DFT results

| formula | space group | method | D_calc [g/cc] | decomposition energy (negative if stable) [meV atom⁻¹] | cohesion energy [eV per atom] |
|---|---|---|---|---|---|
| orthorhombic Be4SiO6 | C222 | DFT-r2SCAN | 3.09 | 89 | 6.27 |
| orthorhombic CuCdAl3Sb2Te3 | Imm2 | r2SCAN+rVV10 | 4.98 | 70 | 3.29 |